First-principles data

Q: What does HSE06 on r2SCAN geometries give for an In atom (bonded to 5 O; to 6 O without the defect; 3.27 Å from the defect) at an O vacancy holding two H (charge +2; as one H on metal and a hydroxyl; the missing O was bonded to 2 In and 1 Ga; nearest metals Ga at 1.7 Å, In at 2.1 Å, Zn at 3.2 Å, In at 3.3 Å and Zn at 3.4 Å) in a-In–Ga–Zn–O with cation ratio In:Ga:Zn = 5:1:6 (remark: such values missed their lab check, which had only other elements; a learned potential made the glass)?
A: The ¹¹⁵In nuclear quadrupole coupling constant (C_Q) is -362 MHz.

Task: estimate the r2SCAN + harmonic transition-state theory result for an In dangling bond (back-bonded to two P and one O) near the HfO2/In-terminated InP(001) interface (0.9 Å into the InP from interface 2, the lower cation-terminated (001) face of InP against HfO2, total charge +1, reaction: In-H + H on an anion → bare In + H2) (remark: one path at one site in one model; only H's modes are counted; no tunnelling; not checked against measurements).
Answer: kinetic isotope effect on the reverse rate constant, kH/kD, at 125 °C 2.3 and kinetic isotope effect on the reverse rate constant, kH/kD, at 400 °C 2.1